First-principles data

formula; space group; case; theory; maximum directional lattice thermal conductivity at 30 K from the Boltzmann transport equation with r2SCAN [W/mK]; direction-averaged phonon thermal conductivity of the isotopically pure crystal at 30 K from the Boltzmann transport equation with r2SCAN [W/mK]; τ_4ph⁻¹/τ_tot⁻¹ for heat-carrying modes (r2SCAN-BTE, T = 30 K) [%]; phonon MFP at 50% of cumulative κL at 30 K from the Boltzmann transport equation with r2SCAN [nm]; κL along a at 30 K (BTE, r2SCAN) [W/mK]; lattice thermal conductivity along the b axis at 30 K (BTE, r2SCAN) [W/mK]
K3SbSe4; R3c; temperature: 30; r²SCAN+rVV10; 3.60; 3.20; 6.3; 73.6; 2.88; 2.88